DFT results

Within LAK on r²SCAN geometries, an O atom (bonded to 1 In, 1 Ga and 1 Zn; 2.71 Å from the defect) at an O vacancy holding one H (charge +1; as H on metal; the missing O was bonded to 2 In, 1 Ga and 1 Zn; nearest metals Ga at 1.8 Å, Zn at 2.0 Å, In at 2.5 Å, In at 3.1 Å and In at 3.7 Å) in a-InGaZnO4 (low density, 5.24 g/cc) (remark: such values missed their lab check; a learned potential made the glass) is found to have a quadrupole coupling C_Q of ¹⁷O of 4.80 MHz. An O atom (bonded to 2 In and 1 Ga; 3.27 Å from the defect) at interstitial H (charge -1; as H on metal; nearest metals Ga at 1.6 Å, Zn at 2.0 Å, In at 2.7 Å, Zn at 3.0 Å and Zn at 3.3 Å) in amorphous phase of In-Ga-Zn-O with 4:2:3 cation stoichiometry was studied in HSE06 on r²SCAN geometries (remark: such values missed their lab check; a learned potential made the glass; usually not the lowest form at this charge), where its quadrupole coupling C_Q of ¹⁷O equals 5.57 MHz. An O atom (bonded to 4 Zn at 1.93 to 2.08 Å) in amorphous In-Ga-Zn oxide (In:Ga:Zn = 1:1:4) (defect-free, quenched sample 1) was studied in r²SCAN with semicore states (remark: such values missed their lab check; a learned potential made the glass), where its quadrupole coupling C_Q of ¹⁷O equals -0.95 MHz. Within LAK on r²SCAN geometries, an O atom (bonded to 1 In and 3 Zn; 3.02 Å from the defect) at interstitial H (charge -1; as H on metal; nearest metals Zn at 1.7 Å, Zn at 1.8 Å, In at 2.2 Å, Zn at 3.3 Å and Zn at 3.3 Å) in indium zinc oxide (amorphous, 1 In per 1 Zn) (remark: such values missed their lab check; a learned potential made the glass; usually not the lowest form at this charge; includes a lasting rearrangement of the glass) is found to have a quadrupole coupling C_Q of ¹⁷O of -1.71 MHz. An O atom (bonded to 2 In and 1 Ga at 1.84 to 2.12 Å) in amorphous phase of In-Ga-Zn-O with 2:1:1 cation stoichiometry (pristine structure from quench run 7) was studied in r²SCAN with semicore states (remark: such values missed their lab check; a learned potential made the glass), where its quadrupole coupling C_Q of ¹⁷O equals 5.30 MHz. Within r²SCAN with semicore states, an O atom (bonded to 2 In and 1 Zn at 1.92 to 2.11 Å) in amorphous In-Ga-Zn oxide (In:Ga:Zn = 3:1:2) (defect-free, quenched sample 5) (remark: such values missed their lab check; a learned potential made the glass) is found to have a quadrupole coupling C_Q of ¹⁷O of 5.45 MHz. Within LAK on r²SCAN geometries, an O atom (bonded to 1 In, 1 Ga and 2 Zn; 3.47 Å from the defect) at interstitial H (charge -1; as a hydroxyl; nearest metals Zn at 2.5 Å, Zn at 2.6 Å, In at 2.7 Å, Ga at 3.0 Å and Zn at 3.0 Å) in amorphous phase of In-Ga-Zn-O with 1:3:6 cation stoichiometry (remark: such values missed their lab check; a learned potential made the glass; it may ionize in a larger cell; metals trap two of the electrons, and in HSE06 such forms are almost never as stable as charge +1; includes a lasting rearrangement of the glass) is found to have a quadrupole coupling C_Q of ¹⁷O of 3.76 MHz. An O atom (bonded to 4 In at 2.10 to 2.36 Å) in amorphous phase of In-Ga-Zn-O with 10:1:1 cation stoichiometry (pristine structure from quench run 3) was studied in r2SCAN meta-GGA (remark: such values missed their lab check; a learned potential made the glass), where its quadrupole coupling C_Q of ¹⁷O equals -2.24 MHz and its field-gradient asymmetry η equals 0.69.